Relaxed structures from a DFT study of an ordered monolayer of the sulfonic acid C12H26O3S (R-SO3H → RSO3* + H*, R = dodecyl, H* on a surface anion) on bare hexagonal La2O3(0001)

They can include metastable forms, forms that only their symmetry keeps from distorting, and reference structures, such as a clean host or a free molecule. Many lattices were held, and may come from another functional. Learned potentials proposed many of the starting structures, and made any amorphous part.

A slab (24 C, 52 H, 20 La, 36 O and 2 S atoms), relaxed in rev-vdW-DF2 with the first 25 atoms held:
134
Lattice="-9.8216 3.4023 0 0 -6.8046 0 0 0 48" pbc="T T F"
O -1.966 -5.671 1
O -7.859 -2.269 1
O -3.93 -2.269 1
O -0.001 -2.269 1
O -5.894 1.134 1
La -3.93 -4.537 1.603
La -0.001 -4.537 1.603
La -5.894 -1.135 1.603
La -1.965 -1.135 1.603
La -7.858 2.267 1.603
O -5.895 -3.402 3.106
O -1.966 -3.402 3.106
O -7.859 0 3.106
O -3.931 0 3.106
O -0.002 0 3.106
La -1.969 -5.674 4.585
La -7.862 -2.271 4.585
La -3.933 -2.271 4.585
La -0.005 -2.271 4.585
La -5.898 1.131 4.585
O -3.933 -4.539 5.241
O -0.004 -4.539 5.241
O -5.897 -1.137 5.241
O -1.968 -1.137 5.241
O -7.861 2.265 5.241
O -1.939 -5.706 6.985
O -5.958 1.08 6.988
O -0.05 -2.253 7.067
O -7.81 -2.22 7.084
O -3.912 -2.249 7.241
La -3.951 -4.622 7.684
La -0.037 -4.532 7.716
La -5.856 -1.097 7.726
La -7.88 2.288 7.708
La -1.944 -1.073 7.774
O -9.505 -3.23 9.238
O -3.943 0.355 9.157
O -6.003 -3.884 9.299
O -2.005 -3.876 9.365
O -8.293 0.109 9.466
O -5.831 -1.275 10.274
O -1.93 -1.231 10.278
La -3.904 -2.542 10.583
La -7.878 -2.219 10.616
La -2.163 -5.758 10.81
La -5.866 1.038 10.757
La -0.04 -2.321 10.926
O -4.059 -4.637 11.542
O -0.09 -4.727 11.705
O -7.898 2.428 11.736
O -2.008 -2.726 12.618
O -7.18 -0.524 12.628
H -0.078 -4.519 12.664
H -7.69 2.359 12.697
O -3.844 -1.139 12.812
S -2.501 -1.517 13.335
O -1.552 -0.393 13.277
O -9.144 0.458 13.711
S -7.695 0.187 13.842
O -6.9 1.383 14.141
H -3.556 -3.896 14.192
H -8.364 -2.699 14.265
C -2.678 -2.086 15.017
C -3.63 -3.287 15.11
H -6.433 -1.273 15.14
H -4.676 -2.933 15.159
C -8.459 -2.115 15.199
H -9.495 -1.733 15.23
C -7.484 -0.944 15.204
H -1.646 -2.36 15.297
H -4.258 0.857 15.535
H -2.992 -1.223 15.626
H -9.27 2.073 15.636
H -7.6 -0.328 16.11
H -2.272 -4.545 16.22
C -3.309 -4.169 16.322
H -7.19 -3.474 16.295
C -8.195 -3.022 16.4
C -4.262 1.448 16.472
H -5.302 1.816 16.575
C -9.224 2.67 16.564
H -0.41 -0.289 16.699
H -4.913 -1.23 16.949
H -0.073 -3.412 17.028
H -3.325 -3.564 17.25
H -8.168 -2.408 17.323
H -2.882 0.165 17.548
H -7.867 1.372 17.629
C -3.913 0.556 17.666
C -8.895 1.77 17.754
C -0.043 -2.794 17.948
C -4.879 -0.613 17.868
H -5.906 -0.219 18.001
H -1.071 -2.4 18.078
H -5.514 -3.291 18.328
H -0.66 -5.472 18.441
H -3.891 1.17 18.588
H -8.863 2.378 18.68
H -3.498 -1.9 18.93
H -8.474 -0.66 19.013
C -4.526 -1.507 19.058
C -9.505 -0.272 19.143
C -5.495 -2.675 19.248
C -0.64 -4.844 19.354
H -6.525 -2.282 19.364
H -1.672 -4.457 19.473
H -6.152 1.465 19.708
H -1.275 -0.694 19.843
H -4.5 -0.896 19.981
H -9.475 0.35 20.059
H -4.126 -3.955 20.329
C -5.156 -3.562 20.446
H -9.075 -2.699 20.439
C -0.284 -5.713 20.56
C -6.124 2.074 20.634
C -1.247 -0.078 20.763
H -7.151 2.467 20.767
H -2.274 0.315 20.895
H -6.777 -0.621 21.092
H -1.899 -2.764 21.239
H -5.142 -2.947 21.366
H -0.267 -5.086 21.472
H -4.741 0.789 21.685
C -5.77 1.175 21.82
H -9.685 2.045 21.819
C -0.89 -0.967 21.954
C -6.74 0.007 21.998
C -1.864 -2.13 22.14
H -7.765 0.368 22.188
H -2.888 -1.762 22.322
H -5.746 1.784 22.742
H -6.451 -0.638 22.843
H -0.862 -0.352 22.873
H -1.581 -2.77 22.99

A slab (24 C, 52 H, 20 La, 36 O and 2 S atoms), relaxed in rev-vdW-DF2 with the first 25 atoms held:
134
Lattice="-9.8216 3.4023 0 0 -6.8046 0 0 0 48" pbc="T T F"
O -1.966 -5.671 1
O -7.859 -2.269 1
O -3.93 -2.269 1
O -0.001 -2.269 1
O -5.894 1.134 1
La -3.93 -4.537 1.603
La -0.001 -4.537 1.603
La -5.894 -1.135 1.603
La -1.965 -1.135 1.603
La -7.858 2.267 1.603
O -5.895 -3.402 3.106
O -1.966 -3.402 3.106
O -7.859 0 3.106
O -3.931 0 3.106
O -0.002 0 3.106
La -1.969 -5.674 4.585
La -7.862 -2.271 4.585
La -3.933 -2.271 4.585
La -0.005 -2.271 4.585
La -5.898 1.131 4.585
O -3.933 -4.539 5.241
O -0.004 -4.539 5.241
O -5.897 -1.137 5.241
O -1.968 -1.137 5.241
O -7.861 2.265 5.241
O -0.028 -2.307 6.988
O -5.861 1.108 6.994
O -1.926 -5.651 7.075
O -3.988 -2.263 7.059
O -7.857 -2.214 7.276
La -3.93 -4.549 7.696
La -0.025 -4.487 7.739
La -1.971 -1.159 7.709
La -5.871 -1.07 7.746
La -7.861 2.216 7.727
O -2.224 -3.193 9.247
O -3.681 0.1 9.252
O -7.872 0.497 9.321
O -5.88 -3.862 9.387
O -9.81 2.903 9.362
O -0.019 -4.684 10.226
O -5.978 -1.238 10.226
La -2.022 -5.749 10.726
La -7.851 -2.415 10.679
La -4.013 -2.439 10.698
La -9.773 0.999 10.718
La -5.807 1.038 10.808
O -3.843 -4.598 11.457
O -2.001 -1.255 11.682
O -7.869 2.155 11.84
H -1.953 -1.229 12.658
O -8.392 -0.936 12.668
O -6.021 -2.675 12.759
O -4.707 -0.624 12.808
H -7.81 2.256 12.81
O -0.65 -5.621 12.95
O -0.566 -3.208 13.453
H -3.341 -3.003 13.479
S -9.656 -1.083 13.451
S -5.319 -1.698 13.651
C -3.947 -2.636 14.327
H -7.913 -3.136 14.405
H -2.75 -5.093 14.642
H -5.124 -4.426 14.578
O -6.107 -1.198 14.762
H -3.341 -1.92 14.908
H -9.556 3.144 14.867
C -9.181 -1.544 15.108
C -4.41 -3.823 15.167
C -8.717 -3.002 15.151
H -8.375 -0.851 15.392
C -3.223 -4.703 15.563
H -0.249 -4.774 15.735
H -7.15 1.639 15.781
H -1.971 -0.351 15.885
H -4.399 0.334 15.97
H -2.459 -4.08 16.069
H -4.944 -3.461 16.064
H -8.777 1.33 16.404
C -8.178 -3.404 16.523
C -3.614 0.934 16.467
C -7.852 1.908 16.595
H -7.276 -2.807 16.748
C -2.426 0.038 16.819
H -1.184 -2.442 17.12
H -6.336 -0.334 17.211
H -1.636 -6.161 17.307
H -8.923 -3.156 17.305
H -3.598 -1.728 17.265
H -4.068 1.322 17.401
C -2.792 -1.13 17.734
H -7.937 -0.563 17.924
C -7.254 1.488 17.937
C -6.984 -0.012 18.047
C -1.607 -2.039 18.062
H -6.311 2.045 18.105
H -0.341 -4.495 18.414
H -2.765 -3.808 18.528
H -0.798 -1.436 18.52
H -5.469 -2.26 18.673
H -3.223 -0.736 18.675
H -7.934 1.798 18.756
C -1.968 -3.194 18.994
C -0.78 -4.088 19.347
H -7.059 -2.45 19.419
C -6.344 -0.409 19.377
C -6.098 -1.911 19.516
H -5.387 0.134 19.497
H -9.355 -3.144 19.666
H -1.951 -5.844 19.821
H -9.804 -0.071 19.811
H -2.409 -2.788 19.926
H -4.68 -4.208 20.153
H -6.989 -0.068 20.212
C -1.142 -5.242 20.281
C -9.781 -2.753 20.609
C -5.432 -2.296 20.836
H -4.449 -1.791 20.911
H -6.234 -4.3 20.99
C -5.245 -3.802 21.015
H -8.978 -2.153 21.077
H -1.124 -1.138 21.07
H -1.563 -4.835 21.22
C -0.335 -0.516 21.524
H -6.035 -1.903 21.679
H -3.811 0.672 21.663
H -9.291 2.235 21.727
C -4.522 -4.174 22.31
H -3.525 -3.693 22.317
H -0.718 -0.153 22.492
H -5.354 0.628 22.539
C -4.37 1.122 22.499
H -5.071 -3.744 23.168
H -3.834 0.879 23.43

A slab (24 C, 52 H, 20 La, 36 O and 2 S atoms), relaxed in rev-vdW-DF2 with the first 25 atoms held:
134
Lattice="-9.8216 3.4023 0 0 -6.8046 0 0 0 48" pbc="T T F"
O -1.966 -5.671 1
O -7.859 -2.269 1
O -3.93 -2.269 1
O -0.001 -2.269 1
O -5.894 1.134 1
La -3.93 -4.537 1.603
La -0.001 -4.537 1.603
La -5.894 -1.135 1.603
La -1.965 -1.135 1.603
La -7.858 2.267 1.603
O -5.895 -3.402 3.106
O -1.966 -3.402 3.106
O -7.859 0 3.106
O -3.931 0 3.106
O -0.002 0 3.106
La -1.969 -5.674 4.585
La -7.862 -2.271 4.585
La -3.933 -2.271 4.585
La -0.005 -2.271 4.585
La -5.898 1.131 4.585
O -3.933 -4.539 5.241
O -0.004 -4.539 5.241
O -5.897 -1.137 5.241
O -1.968 -1.137 5.241
O -7.861 2.265 5.241
O -7.938 -2.329 6.989
O -3.873 -2.319 6.99
O -1.984 -5.642 7.073
O -9.793 1.183 7.069
O -5.9 1.177 7.238
La -3.897 -4.503 7.731
La 0.001 -4.504 7.75
La -5.91 -1.223 7.688
La -1.989 -1.123 7.716
La -7.872 2.306 7.726
O -5.914 -3.072 9.247
O -1.678 -3.092 9.3
O -7.753 -0.509 9.276
O -4.101 -0.454 9.262
O -0.271 -6.485 9.435
O -3.826 -4.672 10.212
O -7.879 2.119 10.301
La -5.865 1.038 10.458
La -7.827 -2.375 10.711
La -3.917 -2.334 10.702
La -0.14 -2.129 10.869
La -1.948 -5.732 10.955
O -2.096 -1.095 11.519
O -9.803 -1.016 11.705
O -5.962 -1.064 11.76
O -5.576 -4.02 12.401
O -9.175 -3.507 12.68
H -9.666 -0.926 12.67
H -5.722 -0.88 12.69
O -3.21 -3.717 12.98
O -4.228 0.863 13.103
S -4.446 -4.491 13.265
O -9.483 1.048 13.519
S -9.204 2.447 13.916
H -1.049 -5.097 14.282
H -6.001 -2.385 14.268
H -1.69 -0.637 14.274
O -8.029 2.616 14.752
C -4.956 -4.129 14.933
C -0.79 -0.37 14.856
H -4.39 -2.033 14.95
H -5.844 -4.759 15.103
C -5.3 -2.648 15.079
C -0.693 -5.674 15.153
H -9.458 -1.988 15.317
H -4.131 -4.452 15.587
H -6.955 -0.579 15.578
H -2.011 -3.292 15.673
H -0.769 -0.97 15.78
H -2.539 -5.684 16.291
C -1.513 -5.273 16.381
C -5.986 -2.329 16.406
H -6.887 -2.959 16.497
C -6.383 -0.856 16.487
H -5.471 -0.225 16.475
C -1.579 -3.758 16.581
H -0.549 -3.357 16.661
H -8.013 1.327 16.918
H -3.056 -1.438 17.054
H -1.081 -5.751 17.282
H -5.325 -2.586 17.255
H -8.169 -1.092 17.681
C -7.22 -0.521 17.72
H -3.386 -3.833 17.776
C -2.389 -3.351 17.814
C -7.524 0.971 17.844
H -6.568 1.529 17.909
C -2.571 -1.84 17.966
H -1.578 -1.353 18.023
H -9.122 -3.598 18.29
H -4.155 0.415 18.385
H -6.696 -0.87 18.632
H -1.903 -3.756 18.723
H -9.361 0.792 18.976
C -8.389 1.318 19.053
H -4.368 -1.977 19.167
C -3.397 -1.446 19.192
C -8.632 2.819 19.207
H -7.657 -3.463 19.265
C -3.65 0.058 19.305
H -2.681 0.593 19.345
H -0.322 -5.108 19.695
H -5.233 -4.495 19.721
H -7.911 0.93 19.975
H -2.887 -1.8 20.109
H -0.637 -0.731 20.358
C -9.475 3.175 20.43
H -5.462 -0.091 20.478
C -4.492 0.441 20.523
C -4.744 -4.862 20.646
C -9.687 -2.127 20.613
H -3.775 -4.329 20.707
H -8.706 -1.625 20.717
H -1.367 -3.216 21.12
H -6.334 -2.589 21.064
H -8.992 2.764 21.338
H -3.991 0.077 21.442
H -1.731 -5.669 21.696
C -0.743 -5.186 21.818
H -6.574 1.787 21.785
C -5.605 -4.488 21.853
C -0.923 -3.681 22.016
C -5.847 -2.983 21.971
H -4.897 -2.438 22.097
H -9.776 0.217 22.194
H -0.298 -5.63 22.728
H -5.118 -4.86 22.774
H -6.492 -2.739 22.83
H -1.58 -3.456 22.87
